formula & space group & case & theory & heat of solution of Br on C's site [eV] & heat of solution of Br on C's site at saturation [eV] & change of volume by one atom of Br on C's site [Å³] \\
\hline
Nb4AlC3 & P63/mmc & dilute Br solute & r²SCAN & 4.05 & 5.56 & 16.3 \\